DFT results

At the r²SCAN level, Cu₂InGaO₄ (space group C2/m) (+2% axial strain in the [001] direction) shows an E_strain of 2.711 meV atom⁻¹ and a σ_uniaxial (tensile > 0) of 3.519 GPa.
According to GGA-PBE, Fe₃Ag₃Ga₂ (space group Pmmm) (+3.38% shear deformation between [010] and [001]) has a N(E) within ~0.2 eV of EF of 0.725 states/eV per atom, a spin polarization near EF of -44.08 %, a largest on-site spin moment of 2.595 μB, an E_strain of 3.120 meV atom⁻¹ and a shearing stress of 2.021 GPa.
According to vdW-DF-C09, Sn₃CdSe₄ (space group C2/m) has a V/N of 26 Å³ per atom.
At the GGA-PBE level, a sheet of YInS2Cl2 shows an electron band mass of 0.58 mₑ.